* bare Al(111), ordered monolayer of the phosphonic acid C2H7O3P (R-PO(OH)2 → RPO3H* + ½ H2, R = ethyl), 4.84 molecules per nm², 1 per cell: optB88-vdW on rev-vdW-DF2 geometries (remark: this kind of calculation missed its lab check; such changes were mostly too negative; noisy by about 0.05 eV; a thicker slab binds a little more weakly) change in work function on coating -2.09 eV
* bare Rh(111), ordered monolayer of the amine C12H27N (R-NH2 → RNH2*, R = dodecyl), 5.36 molecules per nm², 1 per cell: rev-vdW-DF2 (remark: this kind of calculation missed its lab check; such changes were mostly too negative) change in work function on coating -3.38 eV
* clean Ag(111), ordered monolayer of the alcohol C10H5F17O (R-OH → RO* + ½ H2, R = 1H,1H,2H,2H-perfluorodecyl), packing density 3.47 molecules/nm², 1 per supercell: rev-vdW-DF2 (remark: this kind of calculation missed its lab check; such changes were mostly too negative) change in work function on coating 1.25 eV